{"compound": "cubic potassium hexachloromanganate(IV)", "space_group": "No. 225", "method": "r²SCAN+U", "nearest-neighbour Mn–Cl distance [Å]": 2.29, "nearest-neighbour K–Cl distance [Å]": 3.44}
{"compound": "MnCoAs", "space_group": "P-62m", "method": "r2SCAN meta-GGA", "nearest-neighbour Co–As distance [Å]": 2.35, "nearest-neighbour Mn–As distance [Å]": 2.58}
{"compound": "hexagonal AgAuZn₆", "space_group": "No. 187", "method": "r2SCAN meta-GGA", "distance between nearest zinc atoms [Å]": 2.71, "nearest-neighbour Ag–Zn distance [Å]": 2.73, "nearest-neighbour Au–Zn distance [Å]": 2.75}
{"compound": "tetragonal Y₂PdPt₉", "space_group": "No. 123", "method": "r2SCAN meta-GGA", "nearest-neighbour Pd–Pt distance [Å]": 2.79, "distance between nearest platinum atoms [Å]": 2.79, "nearest-neighbour Y–Pt distance [Å]": 2.86}
{"compound": "monoclinic FrVS₂", "space_group": "No. 15", "method": "r²SCAN+rVV10", "nearest-neighbour V–S distance [Å]": 2.23, "nearest-neighbour Fr–S distance [Å]": 3.63}
{"compound": "orthorhombic LaIn₂Bi₃", "space_group": "No. 65", "method": "r²SCAN+rVV10", "nearest-neighbour La–In distance [Å]": 3.31, "nearest-neighbour In–Bi distance [Å]": 3.40, "nearest-neighbour La–Bi distance [Å]": 3.40, "distance between nearest indium atoms [Å]": 3.44}
{"compound": "Cs2HfS3", "space_group": "Cmcm", "method": "r²SCAN+rVV10", "nearest-neighbour Hf–S distance [Å]": 2.34, "nearest-neighbour Cs–S distance [Å]": 3.49}
{"compound": "ScHf2TaCo8", "space_group": "R3m", "method": "r2SCAN meta-GGA", "distance between nearest cobalt atoms [Å]": 2.41, "nearest-neighbour Ta–Co distance [Å]": 2.79, "nearest-neighbour Sc–Co distance [Å]": 2.80, "nearest-neighbour Hf–Co distance [Å]": 2.82}
{"compound": "monoclinic KCrUO₆", "space_group": "No. 14", "method": "r²SCAN+U", "nearest-neighbour Cr–O distance [Å]": 1.58, "nearest-neighbour U–O distance [Å]": 1.81, "nearest-neighbour K–O distance [Å]": 2.71}
{"compound": "tetragonal LaCu₂GaP", "space_group": "No. 107", "method": "r2SCAN meta-GGA", "nearest-neighbour Cu–P distance [Å]": 2.43, "nearest-neighbour Cu–Ga distance [Å]": 2.44, "nearest-neighbour La–P distance [Å]": 3.16}
{"compound": "orthorhombic NH₄Cu(HSeO₃)₂Cl", "space_group": "No. 62", "method": "r2SCAN meta-GGA", "nearest-neighbour H–O distance [Å]": 1.01, "nearest-neighbour N–H distance [Å]": 1.02, "nearest-neighbour Se–O distance [Å]": 1.70, "nearest-neighbour Cu–O distance [Å]": 1.94, "nearest-neighbour H–Cl distance [Å]": 2.18}
{"compound": "cubic HfNiIrSn", "space_group": "No. 216", "method": "r2SCAN meta-GGA", "nearest-neighbour Hf–Ni distance [Å]": 2.77, "nearest-neighbour Ir–Sn distance [Å]": 2.77, "nearest-neighbour Ni–Sn distance [Å]": 2.77}
{"compound": "orthorhombic LaCoSb", "space_group": "No. 63", "method": "r2SCAN meta-GGA", "nearest-neighbour Co–Sb distance [Å]": 2.54, "nearest-neighbour La–Co distance [Å]": 3.23}
{"compound": "KCo2S2", "space_group": "I4/mmm", "method": "r2SCAN meta-GGA", "nearest-neighbour Co–S distance [Å]": 2.33, "nearest-neighbour K–S distance [Å]": 3.27}
{"compound": "La6SbSe5", "space_group": "C2/m", "method": "r²SCAN+rVV10", "nearest-neighbour La–Se distance [Å]": 3.01, "nearest-neighbour La–Sb distance [Å]": 3.15}
{"compound": "orthorhombic ordered Hf₁.₅Zr₀.₅Ge", "space_group": "No. 42", "method": "r2SCAN meta-GGA", "distance between nearest germanium atoms [Å]": 2.66, "nearest-neighbour Hf–Ge distance [Å]": 2.83, "nearest-neighbour Zr–Ge distance [Å]": 2.84}